DFT results

At the r2SCAN+rVV10 level, a (110)-oriented surface of tetragonal Ir3InAl2 (space group P4/mmm, no. 123) (film 8.4 angstroms in thickness) (remark: doubtful: it includes the strain energy of another functional's geometry) shows a surface energy per unit area of 2.31 J/m2.
At the PET-OMAD-S (machine-learned potential) level, the (10-10) surface of KBiS2 (space group P-3m1) (3.5 Å film) shows a surface energy per unit area of 0.46 J/m2.
According to HISS, a (100)-oriented surface of tetragonal K2LiScCl6 (space group I4/m, no. 87) (film 6.9 angstroms in thickness) (remark: doubtful: it includes the strain energy of another functional's geometry) has a surface energy per unit area of 0.19 J/m2.
According to HSE06, a (110)-oriented surface of cubic Ti2RuRh (space group Fm-3m, no. 225) (film 10.8 angstroms in thickness) (remark: doubtful: it includes the strain energy of another functional's geometry) has a surface energy per unit area of 2.00 J/m2.
According to r2SCAN, a (001)-oriented surface of orthorhombic ScHfAg (space group Pnma, no. 62) (film 12.1 angstroms in thickness) has a surface energy per unit area of 2.18 J/m2.
At the r2SCAN level, the (100) surface of Y2Rh2Zn (space group C2/c) (14.3 Å film) shows a surface energy per unit area of 1.39 J/m2.
According to r2SCAN, a (100)-oriented surface of orthorhombic La5IrGa2 (space group Pbam, no. 55) (film 19.8 angstroms in thickness) has a surface energy per unit area of 0.74 J/m2.
At the PET-MAD-S 1.6 (machine-learned potential) level, a (11-20)-oriented surface of rhombohedral InGa4As2Sb3 (space group R3m, no. 160) (film 4.3 angstroms in thickness) shows a surface energy per unit area of 0.47 J/m2.
According to HSE06, a (100)-oriented surface of monoclinic KBiO2 (space group C2/c, no. 15) (film 6.4 angstroms in thickness) has a surface energy per unit area of 0.41 J/m2.
According to PBEsol, a (100)-oriented surface of tetragonal BaCoSi (space group P4/nmm, no. 129) (film 5.8 angstroms in thickness) has a surface energy per unit area of 0.96 J/m2.
At the optB88-vdW level, a (100)-oriented surface of tetragonal Zr4IrGa (space group I422, no. 97) (film 6.6 angstroms in thickness) (remark: doubtful: it includes the strain energy of another functional's geometry) shows a surface energy per unit area of 2.01 J/m2.
At the r2SCAN level, a (010)-oriented surface of monoclinic RbInP (space group C2/m, no. 12) (film 8.3 angstroms in thickness) shows a surface energy per unit area of 0.50 J/m2.
At the r2SCAN+SOC level, a (001)-oriented surface of monoclinic Sr4IrPd (space group C2/c, no. 15) (film 9.6 angstroms in thickness) (remark: doubtful: it includes the strain energy of another functional's geometry) shows a surface energy per unit area of 0.46 J/m2.
According to HSE06, the (010) surface of Cs2Al2P2S (space group C2/m) (9.9 Å film) has a surface energy per unit area of 0.41 J/m2.
According to SevenNet-0 (machine-learned potential), a (100)-oriented surface of tetragonal YbGa2Al2 (space group I4/mmm, no. 139) (film 6.2 angstroms in thickness) has a surface energy per unit area of 0.73 J/m2.
According to r2SCAN+D3(BJ), a (100)-oriented surface of orthorhombic Ga3N2P (space group Imm2, no. 44) (film 5.1 angstroms in thickness) has a surface energy per unit area of 1.46 J/m2.
At the PBEsol level, a (010)-oriented surface of monoclinic RhPt2Ge4 (space group C2/m, no. 12) (film 8.4 angstroms in thickness) shows a surface energy per unit area of 1.38 J/m2.
At the MACE-MPA-0 (machine-learned potential) level, a (11-20)-oriented surface of trigonal YGa3Al2 (space group P-3m1, no. 164) (film 6.8 angstroms in thickness) shows a surface energy per unit area of 0.79 J/m2.
At the HISS level, a (110)-oriented surface of cubic MgZrPdZn (space group F-43m, no. 216) (film 18.3 angstroms in thickness) (remark: doubtful: it includes the strain energy of another functional's geometry) shows a surface energy per unit area of 1.52 J/m2.
According to r2SCAN+rVV10, the (110) surface of MoPtPdNi (space group P4mm) (5.7 Å film) has a surface energy per unit area of 2.71 J/m2.
According to PBEsol, a (001)-oriented surface of monoclinic Ba3Cu2Si4 (space group C2/m, no. 12) (film 8.7 angstroms in thickness) has a surface energy per unit area of 0.90 J/m2.
At the PBEsol level, a (11-20)-oriented surface of rhombohedral HgPbO3 (space group R-3, no. 148) (film 8.7 angstroms in thickness) shows a surface energy per unit area of 0.74 J/m2.
At the r2SCAN+SOC level, a (111)-oriented surface of cubic RhPt3 (space group Pm-3m, no. 221) (film 4.5 angstroms in thickness) (remark: doubtful: it includes the strain energy of another functional's geometry) shows a surface energy per unit area of 1.84 J/m2.
According to r2SCAN, a (0001)-oriented surface of trigonal Pt7Pd2 (space group P-31m, no. 162) (film 6.8 angstroms in thickness) has a surface energy per unit area of 1.64 J/m2.